(001)-oriented trirutile Cr₂TeO₆ surface, 13.7 Å thick
functional: r2SCAN meta-GGA
largest atomic spin magnetic moment: 2.572 μ_B

CsRbLi2Mo2O8 (P3)
functional: DFT (PBEsol)
calculated E_gap: 4.55 eV

Li₄NbFe₃O₁₂ (P2, No. 3)
functional: PBEsol+DMFT
remark: not the ground state
largest long-lived d-shell local moment in the paramagnetic state: 2.852 μ_B
largest instantaneous d-shell magnetic moment: 3.112 μ_B

(110)-oriented Ba₃LaS₄ surface (P2/c, No. 13), 11.1 Å thick
functional: vdW-DF3-opt1
calculated E_gap: 0.00 eV